As measured, C (diamond, Fd-3m) has a hole mass of 1.1 m_e (single crystal, 1e+16 carriers per cm³, 300 K, type IIb, p-type, optical). hexagonal diamond (C) was studied in AM05, where its harmonic mean of the directional hole effective masses equals 0.451 m0.